Simulation summary

compound, space group, case, method, remark, result
La-Ni-Al compound LaNiAl3, I4mm, -, HSE06 hybrid DFT, -, computed band gap 0.0 eV
rubidium gold telluride (RbAu3Te2), P-3m1, -, r2SCAN+rVV10, -, computed minimum direct energy gap 2.105 eV
strontium gallium aluminum telluride (SrGaAlTe4), P4/nbm, -, r2SCAN meta-GGA, -, V/N 34 Å3/atom
calcium cerium zirconium oxide (CaCe2ZrO6), R-3, -, HSE06 hybrid DFT, doubtful: it includes the strain energy of another functional's geometry, formation energy -3.6 eV per atom
Hf-W-Cu compound HfWCu, P4/nmm, -, DFT (PBEsol), -, C33 288.2 GPa; C44 83.20 GPa; polycrystalline Poisson's ratio ν (Hill average) 0.306; longitudinal acoustic velocity (polycrystalline average) 4.513 km/s; polycrystalline shear wave velocity 2.385 km/s; θD from the mean sound velocity 315.8 K
ordered Ge0.5Si0.5C, R3m, at p = 20 GPa, r2SCAN meta-GGA, without LO-TO splitting, ω_max(Γ) 1002 cm-1
cadmium mercury tin telluride (CdHg2SnTe4), I-4, -, rev-vdW-DF2, -, direction-averaged hole mass mh (harmonic mean) 0.670 m_e
ordered Cd0.5Hg0.5S0.25Se0.75, P3m1, -, r2SCAN meta-GGA, -, lowest q = 0 optical phonon frequency ν_opt (minus sign if imaginary) 18.43 cm-1; mean phonon thermal conductivity κph at a temperature of 300 K 0.817 W m⁻¹ K⁻¹; lattice thermal conductivity perpendicular to the c axis at 300 K 0.972 W m⁻¹ K⁻¹; c-axis lattice thermal conductivity at 300 K 0.508 W m⁻¹ K⁻¹; mean κ_lat of the monoisotopic crystal at T = 300 K 0.823 W m⁻¹ K⁻¹